Calculated properties

Crystal & Case & Theory & ⟨d(C–C)⟩ over 3 neighbours, defect's C with the shorter nearest C separation [angstrom] & 4th-shortest C-C bond length at the defect [angstrom] \\
\hline
3C-silicon carbide & C on the Si site neighboring C on the Si site, 3C structure, net charge +1, Cs-symmetric geometry & PBEsol at r2SCAN's lattice & 1.537 & 1.568 \\